Simulation summary

Crystal  Symmetry  System  Theory  Remark  Result
PbFe$_{2}$Cl$_{6}$  P-31m  -  DFT-r2SCAN  -  formation energy -1.12 eV/atom
HfSn$_{3}$O$_{8}$  P2  6 GPa  DFT-r2SCAN  -  volume 11.6 Å³/atom
BeSn$_{2}$ZnTe$_{4}$  C2/m  -  DFT-HSE06  -  calculated band gap 0.00 eV
Sn3CdS4  Pm-3m  -  DFT-PBEsol  -  volume 22.5 Å³/atom
GeSb (germanium antimonide)  R3m  using the SiSb cell parameters  DFT-r2SCAN  -  density of states within about 0.2 eV of the Fermi level 0.059 states/eV per atom
PdNiIn$_{4}$  P4/mmm  -  DFT-PBEsol  without LO-TO splitting  highest zone-center phonon frequency 187 cm-1
WHf3S4Se4  Cm  Cm order with 50% unlike pairs  DFT-PBEsol  -  calculated band gap 0.00 eV
W2MoSe4Te2  P3m1  -  DFT (LDA)  -  volume 21.7 Å³/atom